Simulation summary

Task: estimate the r2SCAN-L result for Hf substituting for Ti in TiRuAl5 (space group P4/mmm) (1 in 4) (remark: doubtful: it includes the strain energy of another functional's geometry).
Answer: substitution energy E_sub -0.08 eV